{"formula": "MnRuAs", "sg": "P-62m", "xc": "r2SCAN", "formation energy from the elements [eV atom⁻¹]": -0.4}
{"formula": "Ni5Fe4S8", "sg": "F-43m", "xc": "r2SCAN", "density [g/cm^3]": 4.82, "energy above the convex hull of competing phases [meV/atom]": 19, "atomisation energy per atom [eV atom⁻¹]": 4.34, "DOS at E_F [per eV per atom]": 0.33, "observed": "Ni5Fe4S8 (pentlandite, Fm-3m): density = 5.069 g/cm³ (X-ray density)"}